Calculated properties

- monoclinic ruthenium arsenide (Ru3As2) [#10]: r2SCAN+rVV10 magnetization M 0.0 μB/atom
- orthorhombic vanadium molybdenum fluoride (VMoF8) [#38]: r2SCAN+U+rVV10 magnetization M 0.0 μB/atom
- CsLi2As [I41/amd]: r2SCAN meta-GGA magnetization M 0.0 μB/atom
- triclinic hafnium zirconium carbide (HfZr4C4) [#2]: r2SCAN meta-GGA magnetization M 0.0 μB/atom
- monoclinic yttrium manganese oxide (Y2Mn2O5) [#8]: r2SCAN+U magnetization M 0.0 μB/atom
- LaAg3Sb2 [P4/nmm]: r2SCAN+rVV10 magnetization M 0.0 μB/atom
- orthorhombic potassium copper nickel fluoride (KCuNiF6) [#62]: r2SCAN+U magnetization M 0.0 μB/atom
- monoclinic niobium phosphide (Nb3P4) [#14]: r2SCAN+rVV10 magnetization M 0.0 μB/atom
- trigonal gold ruthenium molybdenum oxide (Au2RuMoO6) [#143]: r2SCAN meta-GGA (remark: the magnetic order is undecided) magnetization M 0.1 μB/atom
- tetragonal calcium copper nickel nitride (Ca2CuNiN2) [#136]: DFT (PBEsol) (remark: the magnetic order is undecided) magnetization M 0.2 μB/atom
- tetragonal Ti3CTe [#129]: r2SCAN+rVV10 (remark: the magnetic order is undecided) magnetization M 0.2 μB/atom
- orthorhombic Zn2GaO2(AsO4) [#63]: r2SCAN+rVV10 magnetization M 0.0 μB/atom
- monoclinic indium tin sulfide (In2Sn2S5) [#12]: r2SCAN+rVV10 magnetization M 0.0 μB/atom
- rhombohedral Ti2FeRh2Sn2 intermetallic [#160]: r2SCAN meta-GGA magnetization M 0.0 μB/atom
- LiTcO4 [P-1]: r2SCAN meta-GGA magnetization M 0.0 μB/atom
- rhombohedral bismuth copper iron oxide (BiCu3Fe4O12) [#148]: r2SCAN meta-GGA magnetization M 0.7 μB/atom
- rhombohedral scandium magnesium platinum phosphide (Sc3MgPtP5) [#166]: r2SCAN+rVV10 magnetization M 0.0 μB/atom
- orthorhombic potassium strontium fluoride (K3SrF5) [#36]: r2SCAN meta-GGA magnetization M 0.0 μB/atom
- AuRuF7 [C2/c]: r2SCAN+rVV10 magnetization M 0.0 μB/atom
- Ba6Si [Cmcm]: r2SCAN meta-GGA (remark: the magnetic order is undecided) magnetization M 0.0 μB/atom
- monoclinic NiSi2O5 [#13]: r2SCAN+U magnetization M 0.0 μB/atom
- monoclinic magnesium iridium oxide (Mg3IrO6) [#14]: r2SCAN meta-GGA magnetization M 0.0 μB/atom
- cubic palladium telluride (Pd5Te3) [#215]: r2SCAN+rVV10 magnetization M 0.0 μB/atom
- NiCu6Sn [P63/mmc]: r2SCAN meta-GGA magnetization M 0.0 μB/atom